crystal	system	method	remark	average length of the stretching bonds [Å]	Cartesian interatomic force constant along the bond [eV/Å²]	participation of the named motion in the band [%]
(101)-oriented alpha-cristobalite SiO2 with 4.9 Q3 Si-OH surface sites per nm²	band of the symmetric N-C stretch of CH3 bonded to N (mixed with the rock of CH3 bonded to N; 2 modes per cell) at the reacting site after the step O-H* + HfCp(NMe2)3 → O-Hf(C5H5)(NMe2)2* + HNMe2, 1.6 nm² cell	r2SCAN+rVV10	the product may have lower forms	1.458	19.3	52